First-principles data

1. Si4Ge3C (P-43m), +3% biaxial strain in the (111) plane, other dimensions held: DFT (PBEsol) mean distance to the nearest neighbour 2.176 Å, shortest distance from Ge to its first shell of neighbours 2.388 Å, longest distance from Ge to its first shell of neighbours 2.422 Å
2. AlN3ScY (#107): PBEsol0 computed band gap 2.1 eV
3. alpha-lithium gallate (#166): MS2 (remark: doubtful: it includes the strain energy of another functional's geometry) formation energy -2.0 eV/atom
4. anti-K2NiF4-type As2Ca4O, ε_[001] = +2%, uniaxial: DFT (PBE) electron effective mass 0.27 m_e
5. Ba2S4Zr (#139), -0.5% biaxial strain parallel to (001): DFT (PBEsol) (remark: without LO-TO splitting) highest zone-center phonon 378 cm-1
6. Ba2O6SnTi (#123), -2% biaxial strain parallel to (001): hybrid DFT (HSE06) computed band gap 3.2 eV
7. cobalt chloride (CoCl2), isolated sheet: hybrid DFT (HSE06) ionization potential 7.8 eV
8. Mg5O6Zn (#12), +2% biaxial strain parallel to (001), zero out-of-plane strain: DFT (PBE) mean distance to the nearest neighbour 2.132 Å, shortest distance from O to its first shell of neighbours 2.120 Å, longest distance from O to its first shell of neighbours 2.205 Å
9. ScGaAl6N8 (C2/m): DFT (PBE) hole mass (harmonic mean over directions) 0.555 m_e
10. GdH6La (#166): DFT (PBE) computed band gap 0.0 eV
11. S7SeTaW3 (#156), +3% biaxial strain parallel to (0001), zero out-of-plane strain: PBE+D3(BJ) density of states within about 0.4 eV of the Fermi level 0.180 states/eV per atom, energy relative to the unstrained cell 26.81 meV/atom, mean in-plane stress, positive in tension 7.618 GPa
12. FeH6MgSr (#216): WC electron effective mass 0.87 m_e